Computed values

* Ca2Pt2Al3Sn in Cm: r2SCAN field gradient Vzz (Sn) 9.79 ×10²¹ V/m², field gradient's asymmetry (Sn) 0.12
* Fr2RuBr6 in Fm-3m: r2SCAN+rVV10 energy above hull 0.0 meV/atom, density 5.56 g/cm³
* PbVO2(SeO3)F in Pbca: r2SCAN energy above hull 0.0 meV/atom, cohesive energy 4.64 eV/atom, density 5.56 g/cm³, formation energy with spin-orbit coupling -1.810 eV/atom; vs experiment: PbVO2(SeO3)F (orthorhombic): density = 5.563 g/cm³ (calculated from X-ray cell)
* Y2CoSn4 in Amm2: r2SCAN states at the Fermi level per eV per atom of its element (Y 4d) 0.59, states at the Fermi level per eV per atom of its element (Co 3d) 1.14, states at the Fermi level per eV per atom of its element (Sn 5s) 0.057, states at the Fermi level per eV per atom of its element (Sn 5p) 0.29
* MnFe3V2(PO4)6 in P1: r2SCAN+U electron density of states mass 7.1 m_e, effective density of conduction states at 300 K 4.8e+20 per cm³, distance to the next conduction band of its spin 0.02 eV, distance to the conduction bottom of the other spin 0.07 eV, hole mass 21 m_e, hole density of states mass 9.4 m_e
* Sr3RuO6 in P21/c: HSE06 calculated least direct gap 1.31 eV
* LaAuAl in P-6m2: r2SCAN wavelength (dip in reflectance) 600 nm, reflectance (dip in reflectance) 46 %
* Co3Sn2Se2 in R-3m: r2SCAN mean Bader basin volume (Co) 12.2 Å³, mean Bader basin volume (Sn) 19.3 Å³, mean Bader basin volume (Se) 20.3 Å³
* Ba2Pt3AgIn4 in P-4m2: r2SCAN reflectance (450 nm) 47 %, reflectance (550 nm) 63 %, reflectance (633 nm) 61 %, reflectance (650 nm) 61 %
* Hf2TaVGe2 in Immm: r2SCAN elastic constant (C11) 206 GPa, elastic constant (C12) 166 GPa, elastic constant (C13) 95.9 GPa, elastic constant (C22) 245 GPa, elastic constant (C23) 104 GPa, elastic constant (C33) 328 GPa
* CaPt4Zn8 in I4/mmm: r2SCAN interband ε2 (0.5 eV) 106, interband ε2 (0.75 eV) 49, interband ε2 (1 eV) 26, interband ε2 (1.25 eV) 17, interband ε2 (1.5 eV) 13, interband ε2 (2 eV) 7.0
* V3Mo3Ge2 in R32: r2SCAN shear modulus 126 GPa, Young's modulus 320 GPa, Poisson ratio 0.27, density 8.64 g/cm³, hydrostatic bulk modulus 229 GPa, universal anisotropy index 0.09
* CaHfBi2 in R-3m: r2SCAN+rVV10 absorption of a small sphere in water (400 to 700 nm) 14 μm²/μm³, absorption of a small sphere in water (700 to 1350 nm) 4.6 μm²/μm³
* SrCuAgSi2 in I-4m2: r2SCAN electrons per atom (filled shells, Cu 3d) 9.7, band centre from the Fermi level (filled shells, Cu 3d) -3.10 eV, electrons per atom (filled shells, Ag 4d) 9.7, band centre from the Fermi level (filled shells, Ag 4d) -5.58 eV, electrons per atom (filled shells, Si 3p) 3.5, band centre from the Fermi level (filled shells, Si 3p) -2.84 eV
* CsTl2SbCl6 in R3: r2SCAN + SOC r2SCAN gap with the coupling 3.15 eV
* Ti3MoGa2C2 in P3m1: r2SCAN electrons per atom (filled shells, Ga 4p) 2.2, band centre from the Fermi level (filled shells, Ga 4p) -2.87 eV, electrons per atom (filled shells, C 2p) 3.3, band centre from the Fermi level (filled shells, C 2p) -4.06 eV